L12 PtCu₃, substitutional Pd on the Pt site, sublattice concentration 1/8 | r2SCAN | length of lattice vector a: 3.682 Å | ⟨d⟩ from the doped site to its 12 NNs: 2.603 Å | relative change in volume per atom: -0.107 %
La2Pt2Pd4B (I4/mmm), Zn substituting for Pt, 1 in 8 | r2SCAN | electronic density of states near the Fermi level (within about 0.4 eV): 0.335 states/eV per atom
thallium cadmium antimonide (TlCdSb) (Pnma), (0 1 0)-oriented surface, t_film = 4.9 Å | rMS-RPBEl | ionization energy: 3.72 eV
LaZn3Al (I4mm), (100) surface, 6.5 Å film | PBEsol | surface energy σ: 1.29 J/m^2
V₂Si₂O₇ (C2/m), substitutional B on the Si site, sublattice concentration 1/6 | HSE06 (remark: doubtful: the cell isn't fully relaxed) | substitution energy E_sub: 2.68 eV
WSTe (Pm) | HSE06+D3 | calculated E_g: 1.34 eV
intermetallic FeCo₂Pt₃Ni₂ (P4mm) | optB88-vdW | electronic density of states near the Fermi level (within about 0.4 eV): 1.282 states/eV per atom | electron spin polarization in an energy window around E_F: -46.13 % | highest spin magnetic moment among all atomic sites: 2.791 Bohr magnetons
tungsten titanium silicide (WTiSi₂) (Pmn2₁), (1 0 0)-oriented surface, t_film = 4.0 Å | MACE-MPA-0 (machine-learned potential) | surface energy σ: 1.63 J/m^2
BaNi3 (R-3m), (11-20) surface, 12.2 Å film | r2SCAN+rVV10 | calculated E_g: 0.00 eV
iron palladium oxide (FePd₂O₆) (P3̄1m) | PBEsol+SOC | highest spin magnetic moment among all atomic sites: 1.782 Bohr magnetons | maximum absolute m_orb over all atomic sites: 0.122 Bohr magnetons
LaSb (lanthanum monoantimonide) (P4/mmm), (1 1 0)-oriented surface, t_film = 8.8 Å | r2SCAN | mean nearest-neighbor separation: 3.378 Å | film thickness (nucleus to nucleus): 6.109 Å | minimum distance between any two atoms: 3.313 Å
ZrTiSe4 (P2/m), Bi substituting for Ti, 1 in 4 | LDA | electronic density of states near the Fermi level (within about 0.4 eV): 0.267 states/eV per atom
SnS2 (Fd-3m) | PBEsol | calculated maximum gap around the Fermi energy: 1.062 eV | calculated highest occupied to lowest unoccupied eigenvalue gap: 1.062 eV; vs observed: SnS2 (P-3m1): band gap = 2.1 eV (n-type)
thorium copper phosphide (ThCu₂P₂) (P3̄m1), (112̄0)-oriented surface, t_film = 5.9 Å | HSE06 | calculated E_g: 0.54 eV
barium strontium aluminum sulfide (BaSrAl₄S₈) (C222) | r2SCAN | hole effective mass (harmonic mean over directions): 0.966 m0 | Hill shear modulus: 22.74 GPa | VRH Young's modulus: 56.95 GPa | E_mix (ref. BaAl₂S₄ and SrAl₂S₄, both Cccm): 1.862 meV atom⁻¹ | Poisson's ratio (Voigt–Reuss–Hill average): 0.252 | polycrystalline longitudinal sound velocity: 4.926 km/s
MoAs (molybdenum monoarsenide) (P6̄m2), (112̄0)-oriented surface, t_film = 10.0 Å | rMS-RPBEl | workfunction: 4.43 eV